compound; case; theory; remark; dissociation energy at 0 K [eV]
gas-phase dissociation Ru(vtms)(CO)3⁺ → Ru(vtms)(CO)2 + CO⁺; vtms: vinyltrimethylsilane; ωB97M-V//ωB97X-D3(BJ); not checked against measurements; 8.80
the gas-phase dissociation SbH(iPr)2⁺ → SbH(iPr) + iPr⁺; -; ωB97M-V//ωB97X-D3(BJ); not checked against measurements; 1.64
the gas-phase dissociation PdMe2(PMe3)⁻ → PdMe2⁻ + PMe3; -; ωB97M-V//ωB97X-D3(BJ); not checked against measurements; 0.72
gas-phase dissociation Co(NMe2)⁺ → Co + NMe2⁺ (rearranged); -; ωB97M-V//ωB97X-D3(BJ); not checked against measurements; 1.44
gas-phase dissociation NbF5(NHMe2)⁻ → NbF5⁻ + HNMe2; -; ωB97M-V//ωB97X-D3(BJ); not checked against measurements; 0.88
gas-phase dissociation LaCl3(NMe3)⁻ → LaCl3⁻ + NMe3; -; ωB97M-V//ωB97X-D3(BJ); not checked against measurements; 0.58
gas-phase dissociation Ti(OMe)4(SMe2)⁺ → Ti(OMe)3(SMe2)⁺ + OCH3; -; ωB97M-V//ωB97X-D3(BJ); not checked against measurements; 1.21
the gas-phase dissociation TeH(NiPr2)⁻ (in loosely held pieces) → Te(NiPr2) + H⁻; -; ωB97M-V//ωB97X-D3(BJ); not checked against measurements; 2.48
the gas-phase dissociation InMe2(iPr-amd)⁻ (rearranged) → InMe2 + iPr-amd⁻; iPr-amd: N,N'-diisopropylacetamidinato; ωB97M-V//ωB97X-D3(BJ); "not checked against measurements; the ion is at best metastable"; 1.71
gas-phase dissociation PMe2(SiMe3)⁺ → PMe(SiMe3)⁺ (rearranged) + CH3; -; ωB97M-V//ωB97X-D3(BJ); not checked against measurements; 2.67
the gas-phase dissociation Zr(NCO)(NMe2)3⁻ → Zr(NCO)(NMe2)2⁻ + NMe2; -; ωB97M-V//ωB97X-D3(BJ); not checked against measurements; 3.42
gas-phase dissociation W(CO)5(NMe3)⁻ → W(CO)4(NMe3)⁻ + CO; -; ωB97M-V//ωB97X-D3(BJ); not checked against measurements; 1.16
gas-phase dissociation ScCl3(NMe3)⁺ (in loosely held pieces) → ScCl2(NMe3) + Cl⁺; -; ωB97M-V//ωB97X-D3(BJ); not checked against measurements; 9.13
the gas-phase dissociation CrCp(CO)2(NO)⁺ → CrCp(CO)(NO)⁺ + CO; -; ωB97M-V//ωB97X-D3(BJ); "not checked against measurements; far from the other functionals; the double hybrid and the other functionals disagree; spin-contaminated; a ground state's spin is unsure"; 1.24
the gas-phase dissociation SiBr(NMe2)⁺ → SiBr + NMe2⁺ (rearranged); -; ωB97M-V//ωB97X-D3(BJ); not checked against measurements; 1.27
gas-phase dissociation P(NEtMe)2(OH)⁺ → P(NEtMe)2⁺ + OH; -; ωB97M-V//ωB97X-D3(BJ); not checked against measurements; 2.29
the gas-phase dissociation YCl2(OtBu)⁻ → YCl(OtBu) + Cl⁻; -; ωB97M-V//ωB97X-D3(BJ); not checked against measurements; 2.78
gas-phase dissociation Ge(NH2)(dmamp)⁻ (rearranged) → Ge(NH2)⁻ + dmamp; dmamp: 1-dimethylamino-2-methyl-2-propoxo; ωB97M-V//ωB97X-D3(BJ); "not checked against measurements; the ion is at best metastable; a dipole-bound anion wouldn't show in this basis"; 3.62
gas-phase dissociation Hf(NMe2)3(NSi2H6)⁻ → Hf(NMe2)3⁻ + NSi2H6; -; ωB97M-V//ωB97X-D3(BJ); "not checked against measurements; the ion is at best metastable"; 4.77
the gas-phase dissociation ScCl3(OMe2)⁻ → ScCl2(OMe2)⁻ (as loosely held pieces) + Cl; -; ωB97M-V//ωB97X-D3(BJ); not checked against measurements; 5.53